DFT results

Compound & System & Theory & Remark & Result \\
\hline
CH$_3$CH$_2$OH(ads) → CH$_2$CH$_2$OH(ads) + H(ads) on Ru(0001) at a PF$_3$ precoverage of 2.9 nm⁻² & periodic surface cell of 1.02 square nanometres & optB88-vdW//rev-vdW-DF2 & the same calculation in rev-vdW-DF2 missed its lab check on clean surfaces' barriers; any barrier to entering the layer is left out & E$_{TS}$ relative to the gas-phase reactant -0.39 eV \\
SiH$_2$I$_2$* → SiH$_2$I* + I* on Ni-precovered Ni/Si-terminated NiSi(111) (7.8 Ni/nm²) & periodic surface cell of 1.16 square nanometres & RPBE//rev-vdW-DF2 & the path may rise further; only an estimate, as no saddle converged; further bonds break past the saddle & E$_{TS}$ relative to the gas-phase reactant -2.42 eV \\
CH$_3$CH(CH$_3$)OH(ads) → CH$_3$CH(CH$_3$)O(ads) + H(ads) on Rh(111) at a PF$_3$ precoverage of 3.0 nm⁻² & periodic surface cell of 1.01 square nanometres & RPBE//rev-vdW-DF2 & any barrier to entering the layer is left out & E$_{TS}$ relative to the gas-phase reactant 1.13 eV \\
the reaction NH3* → NH2* + H* on Si-terminated TaSi2(10-12) precovered with 7.9 N per nm² & 1.53 nm² cell & rev-vdW-DF2 & this method missed its lab check on clean surfaces' barriers; the barrier may be too high, as the path starts above the reactants' lowest state; the surface itself rearranges; the layer rearranges into a higher form than its reference, and a lower one may exist; the search may have missed a lower arrangement of the layer; may include a further rebuilding of the surface; any barrier to entering the layer is left out & E$_{TS}$ relative to the gas-phase reactant -0.17 eV \\
HCl* → Cl* + H* on RhAl(110) (Al/Rh-terminated) with 8.9 O/nm² preadsorbed & periodic surface cell of 1.01 square nanometres & optB88-vdW//rev-vdW-DF2 & the same calculation in rev-vdW-DF2 missed its lab check on clean surfaces' barriers; the saddle has no imaginary mode on a rigid slab; the surface itself rearranges; may include a further rebuilding of the surface; any barrier to entering the layer is left out & E$_{TS}$ relative to the gas-phase reactant -0.40 eV \\
reaction Mo(CH2CHCH2)Cp(CO)2* → MoCp(CO)2* + CH2CHCH2* on Mo(321) precovered with 10.8 H per nm² & periodic surface cell of 1.67 square nanometres & optB88-vdW//rev-vdW-DF2 & the same calculation in rev-vdW-DF2 missed its lab check on clean surfaces' barriers & E$_{TS}$ relative to the gas-phase reactant -1.92 eV \\
decomposition of surface-bound IrCl(CO)$_3$ to surface-bound Ir(CO)$_3$ and Cl on Ir(111) with 7.8 coadsorbed Si atoms per nm² & periodic surface cell of 1.03 square nanometres & rev-vdW-DF2 & this method missed its lab check on clean surfaces' barriers; the surface itself rearranges & E$_{TS}$ relative to the gas-phase reactant -2.46 eV; transition-state energy relative to that on the clean surface, both referenced to the gas phase 0.73 eV \\
surface reaction SiH$_3$Cl(ad) → SiH$_2$Cl(ad) + H(ad) on the Si termination of C54-TiSi$_2$(111) in the presence of 15.4 preadsorbed F atoms per nm² & periodic surface cell of 1.36 square nanometres & RPBE//rev-vdW-DF2 & the layer has a lower arrangement that the search missed; the barrier may be too high, as the path starts above the reactants' lowest state; the surface itself rearranges; counts from the reactant's rearranged layer; the top may be too high, as its layer is in a higher form than the reactant's; may include a further rebuilding of the surface & E$_{TS}$ relative to the gas-phase reactant 3.22 eV \\